DFT results

formula, case, method, Lu Bader charge q (ground state) [e]
monoclinic hafnium oxide, "defect pair of aluminum substituting for hafnium and lutetium substituting for hafnium (AlHf–LuHf), charge -2, atom: Lu with 7 O at 2.14 to 2.41 Å, part of the defect", r2SCAN meta-GGA, 2.21